DFT results

CCSD(T)//ωB97X-D3(BJ) predicts that gaseous Me2C=CH2 (name: isobutene) has a vertical ionization energy of 9.56 eV and an adiabatic ionization energy of 9.19 eV.